DFT results

AgNiF4 in Cmmm, orthorhombic by DFT-PBE -> highest spin moment of any atom 1.003 Bohr magnetons
V3Pd12Cu8P6 in Fm-3m by DFT-PBE -> highest spin moment of any atom 2.490 Bohr magnetons
Ni4TiGeO8 in F-43m, cubic by RPBE (remark: not the ground state) -> highest spin moment of any atom 1.532 Bohr magnetons
NaAg3Cr2O6 in Pc, monoclinic by DFT-r2SCAN -> highest spin moment of any atom 2.680 Bohr magnetons
In2V2O3S3 in C2, monoclinic, ferromagnetic order by PBE+U -> highest spin moment of any atom 1.878 Bohr magnetons
Cs2Ni3CrF12 in R-3m, rhombohedral by PBE+U -> highest spin moment of any atom 2.850 Bohr magnetons
Rb2FeAs2O7 in Cc, monoclinic by PBE+U -> highest spin moment of any atom 3.730 Bohr magnetons
SrNi4O7 in C2/c by PBE+U -> highest spin moment of any atom 2.020 Bohr magnetons
RbAgVO3 in Cmcm, orthorhombic by DFT-r2SCAN -> highest spin moment of any atom 1.040 Bohr magnetons
NaLiFe2F6 in Amm2, spins ferromagnetic by vdW-DF-cx -> highest spin moment of any atom 3.657 Bohr magnetons
Zr2VMo3 in P63/mmc, hexagonal by DFT-PBE -> highest spin moment of any atom 0.000 Bohr magnetons
Li2GdLaSi3 in Cmcm, orthorhombic by PBE+U -> highest spin moment of any atom 6.920 Bohr magnetons
Li6MnCl8 in Fm-3m by DFT (LDA) -> highest spin moment of any atom 4.319 Bohr magnetons
ZrFeC4 in I4/mmm by DFT-PBE -> highest spin moment of any atom 0.600 Bohr magnetons
TiCu3O4 in P2/m, monoclinic, pressure: 1.5 GPa by LAK -> highest spin moment of any atom 0.653 Bohr magnetons
KLiMn3O7 in Fmmm, orthorhombic by PBE+U -> highest spin moment of any atom 3.180 Bohr magnetons